At the LAK on r2SCAN geometries level, an O atom (bonded to 1 In, 1 Ga and 2 Zn; 3.05 Å from the defect) at interstitial H (charge -1; as H on metal; nearest metals Zn at 1.7 Å, In at 1.9 Å, Zn at 2.9 Å, In at 2.9 Å and In at 3.4 Å) in low-density non-crystalline InGaZnO4 (mass density 5.53 g/cm³) (remark: such values missed their lab check; a learned potential made the glass; usually not the lowest form at this charge) shows a ¹⁷O NMR quadrupolar coupling parameter C_Q of -3.24 MHz.